DFT results

Crystal & Space group & Method & Result \\
\hline
CaNi2(PO4)2 & R-3 & HSE06 & sizes of the largest moments within atomic spheres (Ni) 1.73 μB \\
Rh2Zn2Si & P4/mbm & r2SCAN & interband ε2 (3 eV) 13; interband ε2 (5 eV) 9.1 \\